{"compound": "hexagonal Al3IrPd2Y3", "space_group": "P-62m", "method": "SCAN", "remark": "doubtful: it includes the strain energy of another functional's geometry", "energy of formation [eV/atom]": -1.05}
{"compound": "BaAg2Zn", "space_group": "R-3m", "method": "GGA-PBEsol", "energy of formation [eV/atom]": -0.20}
{"compound": "rhombohedral CdMgSe5Zn3", "space_group": "R3m", "method": "PET-MAD-S 1.6 (machine-learned potential)", "shear modulus (Hill average) [GPa]": 22.76, "Young's modulus (Hill average) [GPa]": 59.91, "elastic constant C11 [GPa]": 88.77, "elastic constant C12 [GPa]": 37.02, "elastic constant C13 [GPa]": 33.40, "elastic constant C33 [GPa]": 104.2}
{"compound": "monoclinic AlK2LuO4", "space_group": "P2/m", "method": "MACE-MPA-0+D3(BJ) (machine-learned potential)", "bulk modulus [GPa]": 106}